Calculations on Nb3As (space group Pm-3n) with PBEsol+SOC yield a DOS near EF (about ±0.4 eV) of 0.725 states/eV per atom.
With DFT (PBE), we obtain for a neutral vacancy on the C sublattice in rock-salt tantalum(IV) carbide (supercell size: 32 atoms) a DOS near EF (about ±0.4 eV) of 0.323 states/eV per atom.
With r2SCAN meta-GGA, we obtain for Ti-site Mn in TiVC₂ (space group #123) (1-in-8 replacement) a DOS near EF (about ±0.4 eV) of 0.395 states/eV per atom, a spin polarisation near the Fermi level of 2.71 %, a total magnetic moment per cell of 2.686 μ_B and a highest spin magnetic moment among all atomic sites of 2.279 μ_B.
With DFT-LDA, we obtain for a neutral vacancy on the Pd sublattice in FePd (iron palladium) (space group #194) (supercell size: 36 atoms) a DOS near EF (about ±0.4 eV) of 0.937 states/eV per atom, a spin polarisation near the Fermi level of -60.37 %, a total magnetic moment per cell of 56.51 μ_B and a highest spin magnetic moment among all atomic sites of 2.904 μ_B.
With DFT (PBE), we obtain for Ni-site Ag in CoPdNi (space group #156) (doped with 25% silver) a DOS near EF (about ±0.4 eV) of 1.156 states/eV per atom, a spin polarisation near the Fermi level of -68.03 %, a total magnetic moment per cell of 10.23 μ_B and a highest spin magnetic moment among all atomic sites of 1.887 μ_B.
Calculations on Hf₂TiN₃ (space group #71) with vdW-DF-cx yield a DOS near EF (about ±0.4 eV) of 0.375 states/eV per atom.
Calculations on Ta-site vanadium in Ta₂NbGe₆ (space group #21) (1-in-8 replacement) with r2SCAN meta-GGA yield a DOS near EF (about ±0.4 eV) of 0.332 states/eV per atom.
Calculations on PaSO (space group #216) with r²SCAN+SOC yield a DOS near EF (about ±0.4 eV) of 1.069 states/eV per atom.
With r2SCAN meta-GGA, we obtain for TiMoS₃Se (space group #156) (remark: doubtful) a DOS near EF (about ±0.4 eV) of 0.239 states/eV per atom.
Calculations on P-site Si (site 2 of 3) in ordered NbAs₀.₂₅P₀.₇₅ (space group #8) (1-in-9 doping, with +1% equibiaxial strain parallel to (001), a {101} plane of the underlying tetragonal lattice) with DFT-LDA (remark: doubtful) yield a DOS near EF (about ±0.4 eV) of 0.327 states/eV per atom.
With rev-vdW-DF2, we obtain for Bi substituting for Si in Ni4GeSi (space group Pmn21) (1 in 4) a DOS near EF (about ±0.4 eV) of 0.495 states/eV per atom.
With r2SCAN meta-GGA, we obtain for a neutral Pt-on-Ni antisite in PtNiAl2 (space group I4/mmm) (32-atom cell) a DOS near EF (about ±0.4 eV) of 0.378 states/eV per atom.
Calculations on Y₃Ag₃Pb₂Si (space group #189) with DFT-LDA (remark: doubtful: the average over energy may be far from the value at the Fermi level itself, and can even change the other way) yield a DOS near EF (about ±0.4 eV) of 0.260 states/eV per atom.
Calculations on a neutral Si-on-As antisite in ZnSiAsSb (space group #160) (supercell size: 28 atoms) with optB88-vdW yield a DOS near EF (about ±0.4 eV) of 0.140 states/eV per atom.
Calculations on rock-salt zinc telluride (space group #225) with DFT (PBEsol) yield a DOS near EF (about ±0.4 eV) of 0.404 states/eV per atom.
With DFT (PBEsol), we obtain for PuNi3-type ThFe₃ a DOS near EF (about ±0.4 eV) of 1.226 states/eV per atom, a spin polarisation near the Fermi level of -39.17 % and a highest spin magnetic moment among all atomic sites of 2.210 μ_B.
Calculations on NaSn₅ (space group #113) with DFT (PBEsol) (remark: doubtful) yield a DOS near EF (about ±0.4 eV) of 0.265 states/eV per atom.
Calculations on FeCu2PdN (space group P4/mmm) with DFT (PBE) yield a DOS near EF (about ±0.4 eV) of 0.531 states/eV per atom, a spin polarisation near the Fermi level of -69.15 % and a highest spin magnetic moment among all atomic sites of 2.571 μ_B.
With PBEsol+D3(BJ), we obtain for Al-site Ga (site 3 of 4) in Cu₃Al₅ (space group #25) (doped with 20% gallium) a DOS near EF (about ±0.4 eV) of 0.311 states/eV per atom.
Calculations on In3NAsSb (space group P3m1) with r2SCAN meta-GGA yield a DOS near EF (about ±0.4 eV) of 0.151 states/eV per atom.
With revPBE, we obtain for a neutral C-on-Ge antisite in Si₃CGe₂ (space group #119) (supercell size: 30 atoms) a DOS near EF (about ±0.4 eV) of 0.100 states/eV per atom.
Calculations on a neutral vacancy on the In sublattice (next to 1 N) in In₄NPAs₂ (space group #160) (supercell size: 32 atoms) with r2SCAN meta-GGA yield a DOS near EF (about ±0.4 eV) of 0.270 states/eV per atom.
With DFT (PBEsol), we obtain for ScNbAlGaSb2 (space group Cm) a DOS near EF (about ±0.4 eV) of 0.427 states/eV per atom and an excess enthalpy over a mechanical mixture of Amm2 ScNbGa₂Sb₂ and Amm2 ScNbAl₂Sb₂ of 2.516 meV per atom.
Calculations on Ti-site Nb in TiSi (titanium monosilicide) (space group #65) (doped with 12.5% niobium) with PW91 yield a DOS near EF (about ±0.4 eV) of 0.589 states/eV per atom.
With DFT (PBE), we obtain for AlMo (space group P2/m) a DOS near EF (about ±0.4 eV) of 0.629 states/eV per atom.
Calculations on ordered Hf₀.₅Zr₀.₅N (space group #123) with r2SCAN meta-GGA yield a DOS near EF (about ±0.4 eV) of 0.307 states/eV per atom and an excess enthalpy over a mechanical mixture of Fm3̄m HfN and Fm3̄m ZrN of 1.645 meV per atom.
Calculations on Ti₂HfCN₂ (space group #164) with vdW-DF yield a DOS near EF (about ±0.4 eV) of 0.326 states/eV per atom.
With vdW-DF-C09, we obtain for a neutral vacancy on the Si sublattice (site 1 of 2) in WSiC₂ (space group #156) (supercell size: 32 atoms) a DOS near EF (about ±0.4 eV) of 0.390 states/eV per atom.
Calculations on a neutral vacancy on the Ir sublattice in antifluorite diiridium phosphide (supercell size: 24 atoms) with r2SCAN meta-GGA yield a DOS near EF (about ±0.4 eV) of 0.393 states/eV per atom.
With LAK, we obtain for CoNiGeSi (space group #25) a DOS near EF (about ±0.4 eV) of 0.497 states/eV per atom.
With DFT (PBEsol), we obtain for RuAl₂ (space group #123) a DOS near EF (about ±0.4 eV) of 0.372 states/eV per atom.
With LAK, we obtain for W2MoSi6 (space group Fmmm) a DOS near EF (about ±0.4 eV) of 0.086 states/eV per atom.